Calculations on a Ga atom (bonded to 4 O; 3.91 Å from the defect) at an O vacancy (charge +2; the missing O was bonded to 3 In and 1 Ga; nearest metals In at 2.1 Å, Ga at 2.3 Å, In at 2.5 Å, In at 3.0 Å and Ga at 3.3 Å) in am-InGaZnO4 with DFT-r2SCAN (remark: not checked against measurements; a learned potential made the glass; includes a lasting rearrangement of the glass; without the cell's charged background, about 0.2 eV higher per unit of positive charge; with the core hole its sign may differ) yield an initial-state Ga 1s core-level shift (CLS) from the mean Ga binding energy in the defect-free film of -0.21 eV and an initial-state Ga 1s core-level binding energy shift relative to the same atom in the defect-free structure of -0.04 eV.